Simulation summary

formula	space group	theory	result	experiment
Rb2U3O8(IO3)4	P-1	DFT-r2SCAN	electronic permittivity 3.65; lowest optical vibration at Γ 42 cm⁻¹; highest vibration at Γ, with the longitudinal shift 934 cm⁻¹; lowest polar vibration 42 cm⁻¹; static birefringence 2.26	-
Cs2SiSb2	Ibam	DFT-r2SCAN	electronic permittivity 6.35	-
AgS8Sb5	P-1, no. 2	DFT-r2SCAN	electronic permittivity 10.99	-
ZrTi(CN2)N2	P3m1	DFT-r2SCAN	electronic permittivity 7.59	-
V4WO13	Pm	DFT-r2SCAN	electronic permittivity 5.22; lowest optical vibration 18 cm⁻¹; highest vibration at Γ, with the longitudinal shift 1088 cm⁻¹; largest principal refractive index 2.43; largest principal Born charge of V 9.75 e	-
K2S2Te	Imm2, no. 44	DFT-r2SCAN	electronic permittivity 5.06	-
F6Pb2Sn	P2_1/m, no. 11	DFT-r2SCAN	electronic permittivity 3.42	-
Li2ThN2	P-3m1	DFT-r2SCAN	electronic permittivity 6.21; lowest optical vibration at Γ 217 cm⁻¹; highest vibration at Γ, with the longitudinal shift 669 cm⁻¹; mean frequency of the polar vibrations 270 cm⁻¹	-
AgGaGeSe4	I-4, no. 82	DFT-r2SCAN	electronic permittivity 7.59; lowest optical vibration at Γ 53 cm⁻¹; highest vibration at Γ, with the longitudinal shift 311 cm⁻¹	-
KSr2NF2	P-3m1	DFT-r2SCAN	electronic permittivity 3.42	-
F6NaRbSi	F-43m, no. 216	DFT-r2SCAN	electronic permittivity 1.84; lowest optical vibration -63 cm⁻¹; highest vibration at Γ, with the longitudinal shift 805 cm⁻¹	-
Ti2O3S	C2	DFT-PBEsol	electronic permittivity 8.41; lowest optical vibration at Γ 22 cm⁻¹; highest vibration at Γ, with the longitudinal shift 1009 cm⁻¹; largest principal Born charge of Ti 8.97 e; largest principal refractive index 3.25	-
Na2Ni3S4	Fmmm, no. 69	DFT-r2SCAN	electronic permittivity 7.98; lowest optical vibration 41 cm⁻¹; highest vibration at Γ, with the longitudinal shift 387 cm⁻¹; frequency of Na in step with its own copies 105 cm⁻¹	-
CsNbMoO6	Ima2	DFT-r2SCAN	electronic permittivity 4.71; lowest optical vibration at Γ 41 cm⁻¹; highest vibration at Γ, with the longitudinal shift 946 cm⁻¹; mean frequency of the polar vibrations 93 cm⁻¹	-
Al2Ca3Ge4O14	P321, no. 150	DFT-r2SCAN	electronic permittivity 3.22; lowest optical vibration 40 cm⁻¹; highest vibration at Γ, with the longitudinal shift 909 cm⁻¹; polar coupling factor 1/ε∞ − 1/ε0 0.256	-
ullmannite-type BiIrTe	-	DFT-r2SCAN	electronic permittivity 23.51; lowest optical vibration at Γ 78 cm⁻¹; highest vibration at Γ, with the longitudinal shift 192 cm⁻¹; mean frequency of the polar vibrations 121 cm⁻¹	-
As2BaO11Ta2	R32, no. 155	DFT-r2SCAN	electronic permittivity 3.67; lowest optical vibration at Γ 56 cm⁻¹; highest vibration at Γ, with the longitudinal shift 1012 cm⁻¹; mean frequency of the polar vibrations 109 cm⁻¹	-
AgInS2	R-3m	DFT-r2SCAN	electronic permittivity 9.45; lowest optical vibration 62 cm⁻¹; highest vibration at Γ, with the longitudinal shift 280 cm⁻¹; frequency of Ag in step with its own copies 67 cm⁻¹	-
AgLuTe2	P3m1	DFT-r2SCAN	electronic permittivity 8.59; lowest optical vibration at Γ 51 cm⁻¹; top vibration frequency 172 cm⁻¹	-
CsInO2	I-42d, no. 122	DFT-r2SCAN	electronic permittivity 3.53; lowest optical vibration at Γ 65 cm⁻¹; highest vibration at Γ, with the longitudinal shift 685 cm⁻¹	-
theta-Al2O3	-	DFT-r2SCAN	electronic permittivity 2.97; lowest optical vibration 198 cm⁻¹; highest vibration at Γ, with the longitudinal shift 961 cm⁻¹; polar coupling factor 1/ε∞ − 1/ε0 0.216	Al2O3 (phase not stated): electronic permittivity = 3.1
Cl6GeK2	P6_3mc, no. 186	DFT-r2SCAN	electronic permittivity 2.84; lowest optical vibration at Γ 3 cm⁻¹; highest vibration at Γ, with the longitudinal shift 341 cm⁻¹; mean frequency of the polar vibrations 80 cm⁻¹	-
Br3Li5O	P4/mmm, no. 123	DFT-r2SCAN	electronic permittivity 3.23; lowest optical vibration at Γ 69 cm⁻¹; highest vibration at Γ, with the longitudinal shift 619 cm⁻¹; mean frequency of the polar vibrations 140 cm⁻¹	-
NaBiF4	R-3m	DFT-r2SCAN	electronic permittivity 2.62; lowest optical vibration 85 cm⁻¹; highest vibration at Γ, with the longitudinal shift 449 cm⁻¹; frequency of Na with the other atoms held 139 cm⁻¹	-
LiInTiS4	Imma	DFT-r2SCAN	electronic permittivity 9.02; lowest optical vibration at Γ -108 cm⁻¹; highest vibration at Γ, with the longitudinal shift 410 cm⁻¹	-
K2MoO3Se	C2/m, no. 12	DFT-r2SCAN	electronic permittivity 3.16	-
BrF6Li3	Cm, no. 8	DFT-HSE06	electronic permittivity 2.19; lowest optical vibration at Γ 77 cm⁻¹; highest vibration at Γ, with the longitudinal shift 655 cm⁻¹	-
Cl2O6V2Zr	P-3m1, no. 164	DFT-r2SCAN	electronic permittivity 3.88; lowest optical vibration 76 cm⁻¹; highest vibration at Γ, with the longitudinal shift 1009 cm⁻¹; largest principal refractive index 1.98; largest principal Born charge of Zr 8.41 e	-
Li3NaO8S2	P-3, no. 147	DFT-r2SCAN	electronic permittivity 2.39; lowest optical vibration 66 cm⁻¹; highest vibration at Γ, with the longitudinal shift 1270 cm⁻¹; polar coupling factor 1/ε∞ − 1/ε0 0.335	-
cubic KBH4	F-43m	DFT-r2SCAN	electronic permittivity 2.27; lowest optical vibration at Γ 184 cm⁻¹; highest vibration at Γ, with the longitudinal shift 2414 cm⁻¹	-
Bi2CuKS4	C2/m, no. 12	DFT-r2SCAN	electronic permittivity 8.39	-
RbSnBr3	R3c	DFT-r2SCAN	electronic permittivity 4.19	-